First-principles data

| Crystal | Space group | Method | E_vac − E_F [eV] |
|---|---|---|---|
| Pd4La5S (121) surface | No. 71 | GGA-PBEsol | 2.98 |
| PaTe5 (021) surface | No. 63 | r2SCAN+rVV10 | 4.91 |